compound & system & method & mean Bader charge on 2 As atoms at 3.9 Å from the defect centre [e] & q_Bader(As) for one atom 4.4 Å from the defect center [e] & q_Bader(As) for one atom 4.6 Å from the defect center [e] & mean Bader charge on 2 As atoms at 4.7 Å from the defect centre [e] & mean Bader charge on 2 Ga atoms at 4.7 Å from the defect centre [e] & q_Bader(Ga) for one atom 5.4 Å from the defect center [e] \\
\hline
GaAs & boron atom occupying a gallium lattice site adjacent to an oxygen atom occupying an arsenic lattice site, charge state -1 & r2SCAN & -0.64 & -0.67 & -0.68 & -0.68 & 0.64 & 0.65 \\